Calculations on a neutral In vacancy defect (site 2 of 3) in In₃Ga₅P₆As₂ in R3m (supercell size: 48 atoms) with MS-PBEl yield a highest spin moment of any atom of 0.315 Bohr magnetons.

Calculations on the (101̄0) face of BaTlSb in P6₃mc (16.7 Å thick) with PBEsol yield a mean nearest-neighbour distance of 3.148 Å, a film thickness (nucleus to nucleus) of 15.55 Å and a separation of the closest pair of atoms of 3.012 Å.

With PBEsol, we obtain for MgBe2S3 in Cc a formation energy from the elements of -1.15 eV per atom.

With vdW-DF-cx, we obtain for Sc2ZrIn in I4/mmm (remark: doubtful: it includes the strain energy of another functional's geometry) a formation energy from the elements of -0.25 eV per atom.

Calculations on a neutral Rb vacancy defect (11-fold site) in Rb₄CuSi₂O₇ in P1̄ (supercell size: 28 atoms) with DD-RSH-CAM (remark: doubtful: the run may have ended in a false, metastable or unconverged electronic or spin state) yield a computed widest band gap in the vicinity of the Fermi level of 4.538 eV and a computed highest occupied to lowest unoccupied eigenvalue gap of 0.000 eV.

Calculations on substitutional Ba on the K site in KH₃O₂ in P2₁/c (1 of 8 replaced) with PET-OMat-S (machine-learned potential) yield a substitution energy E_sub of -1.32 eV.

Calculations on the (100) face of NbVO₅ in P4/nmm (16.9 Å thick) with r2SCAN yield an E_vac − E_CBM of 5.84 eV.

Calculations on In₂AlGa₃P₄As₂ in C2 with PBEsol (remark: doubtful) yield an εs of 13.9.